Simulation summary

InCu3O2 (R-3m) by PBE => electronic density of states near the Fermi level (within about 0.2 eV) 0.079 states/eV per atom
Cd₂Zn₃Se₃Te₂ (Cm), phosphorus substitutional on selenium (P_Se) (next to 4 Zn), 1 in 9 by PBE (remark: doubtful: it includes the strain energy of another functional's geometry) => ΔE_sub 1.50 eV
CoP₃ skutterudite, neutral phosphorus-on-cobalt antisite defect (P_Co), 32-atom cell, Co-rich by PBEsol => formation enthalpy 4.43 eV
WMo₂AlN₄ (Cm) by r2SCAN => electronic density of states near the Fermi level (within about 0.2 eV) 0.347 states/eV per atom
Ge₂Sb₄Se₃Te₅ (Cm), sheet, 2 layers by r2SCAN+rVV10 => cleavage energy E_cl 0.42 J/m²
VCrBr₅Cl, sheet by MACE-MPA-0 (machine-learned potential) => formation energy per atom -1.08 eV per atom
NaNbO₃ (R3c), phosphorus substitutional on oxygen (P_O), 1 in 18 by HSE06+D3(BJ) (remark: doubtful) => cell spin magnetic moment 0.111 Bohr magnetons, maximum atom-resolved spin moment 0.050 Bohr magnetons
Pt₂NiCd(010) surface (C2/m), 4.1 Å film by LDA => workfunction 5.08 eV
CoNiGeSi(010) surface (P2₁/m), 4.9 Å film by RPBE => electronic density of states near the Fermi level (within about 0.2 eV) 0.621 states/eV per atom
Cd₆S₃Te₂Se (P31m), bromine substitutional on sulfur (Br_S), 1 in 9 by PBE => cell parameter a 7.681 angstrom, unit cell dimension c 7.197 angstrom, average nearest-neighbor distance at the 4-coordinate dopant site 3.008 angstrom, change in average atomic volume 2.700 %
ZrTi3 (P63/mmc), (0001) surface, 7.0 Å film by rev-vdW-DF2 (remark: doubtful: it includes the strain energy of another functional's geometry) => surface energy per unit area 2.04 J/m²
WC-type VN by PBE (remark: doubtful) => electronic density of states near the Fermi level (within about 0.2 eV) 0.157 states/eV per atom